First-principles data

With HSE06, we obtain for Ta2CO in P4/mmm an energy of formation of -0.8 eV per atom.